Computed values

[MS1] InRuSc(10-10) surface in P-62m, No. 189, slab thickness = 4.4 Å (remark: doubtful: it includes the strain energy of another functional's geometry): surface formation energy = 1.43 J m-2
[PET-OMat-S (machine-learned potential)] CoCr3(001) surface in Cmcm, No. 63, slab thickness = 4.0 Å: surface formation energy = 2.73 J m-2
[r²SCAN+SOC] Mo6W3V2Nb(010) surface in Cmmm, No. 65, slab thickness = 4.7 Å (remark: doubtful: it includes the strain energy of another functional's geometry): surface formation energy = 3.76 J m-2
[r2SCAN] Bi2Mg(001) surface in C2/m, No. 12, slab thickness = 8.6 Å: surface formation energy = 0.25 J m-2
[PBEsol] ZrWGe in Pnma, (100) surface, 14.0 Å film: surface formation energy = 3.08 J m-2
[r²SCAN+D3(BJ)-ATM] AlRu3Ta4(110) surface in P4/mmm, No. 123, slab thickness = 6.3 Å: surface formation energy = 2.45 J m-2
[optB88-vdW] IrPbNaH6(110) surface in F-43m, No. 216, slab thickness = 5.2 Å (remark: doubtful: it includes the strain energy of another functional's geometry): surface formation energy = 0.34 J m-2
[PET-OMat-S (machine-learned potential)] CoY3Te(010) surface in P2_1/m, No. 11, slab thickness = 5.8 Å: surface formation energy = 0.85 J m-2